AgGaVO₄ in No. 74
functional: PBE+U
mean atomic volume: 12.1 A^3/atom

TiWO₅ in No. 107, pressure: 16 GPa
functional: GGA-PBEsol
mean atomic volume: 15.0 A^3/atom